Simulation summary

1. diamond cubic silicon, complex of a germanium substitutional and the iron interstitial, N↑ − N↓ equivalent to 3 μB at q = +1 and 2 μB at q = 0: DD-r2SCAN (remark: the pair isn't bound at some charges; such values missed their lab check) photon energy of vertical emission on electron capture at charge +1, if radiative 0.51 eV, E$_{opt}$ (vertical), electron photoionization to the conduction band from charge 0 0.70 eV, E$_{em}$^vert (h⁺ capture, initial q = 0) 0.44 eV, vertical optical ionization energy, hole to the valence band, initial charge state +1 0.64 eV
2. HZO in Pc, complex of a carbon-for-oxygen substitution and the hydrogen interstitial, at an O site coordinated by 2 Hf and 2 Zr (mean distance 2.19 Å), magnetic moment 1 μB in charge state -2 and 0 μB in charge state -3, metastable configuration in charge state -2: HSE06 (remark: one charge is never the lowest (negative U); such energies were too low in their lab check) photon energy of vertical emission on electron capture at charge -2, if radiative 1.69 eV, E$_{opt}$ (vertical), electron photoionization to the conduction band from charge -3 3.63 eV
3. bixbyite indium(III) oxide, nitrogen-for-oxygen substitution, N↑ − N↓ equivalent to 0 μB at q = +5 and 1 μB at q = +4: r²SCAN (remark: it has rearranged away from the named sites; an unsure charge correction; one charge would lose its carrier to a band; the same atoms are lower as another defect; such energies were too low in their lab check) photon energy of vertical emission on electron capture at charge +5, if radiative 1.06 eV
4. magnesia in Fm$\bar{3}$m, platinum-for-magnesium substitution, N↑ − N↓ equivalent to 1 μB at q = +1 and 2 μB at q = 0: r²SCAN (remark: such energies were too low in their lab check) photon energy of vertical emission on electron capture at charge +1, if radiative 1.48 eV, E$_{opt}$ (vertical), electron photoionization to the conduction band from charge 0 4.61 eV, E$_{em}$^vert (h⁺ capture, initial q = 0) 1.08 eV, vertical optical ionization energy, hole to the valence band, initial charge state +1 4.21 eV
5. hafnium orthosilicate in I4$_{1}$/amd, copper-for-hafnium substitution, N↑ − N↓ equivalent to 4 μB at q = +1 and 3 μB at q = 0: HSE06 (remark: the same atoms are lower as another defect; the spin is unsure; such energies were too low in their lab check) photon energy of vertical emission on electron capture at charge +1, if radiative 5.56 eV, vertical optical ionization energy, hole to the valence band, initial charge state +1 1.69 eV
6. 2H-tungsten disulphide, sulfur vacancy defect, N↑ − N↓ equivalent to 0 μB at q = 0 and 1 μB at q = -1: HISS (remark: such values missed their lab check) photon energy of vertical emission on electron capture at charge 0, if radiative 0.50 eV, E$_{opt}$ (vertical), electron photoionization to the conduction band from charge -1 0.72 eV, E$_{em}$^vert (h⁺ capture, initial q = -1) 0.93 eV, vertical optical ionization energy, hole to the valence band, initial charge state 0 1.15 eV
7. hexagonal lanthana in P$\bar{3}$m1, iron-for-lanthanum substitution, N↑ − N↓ equivalent to 6 μB at q = +1 and 5 μB at q = 0: HSE06 (remark: such energies were too low in their lab check) photon energy of vertical emission on electron capture at charge +1, if radiative 3.40 eV
8. 3C-gallium(III) phosphide, hydrogen interstitial, N↑ − N↓ equivalent to 1 μB at q = 0 and 0 μB at q = -1, higher-lying local minimum at q = -1: HSE06 (remark: one charge is never the lowest (negative U); such energies were too low in their lab check) photon energy of vertical emission on electron capture at charge 0, if radiative 0.37 eV, E$_{opt}$ (vertical), electron photoionization to the conduction band from charge -1 0.91 eV, E$_{em}$^vert (h⁺ capture, initial q = -1) 1.35 eV, vertical optical ionization energy, hole to the valence band, initial charge state 0 1.88 eV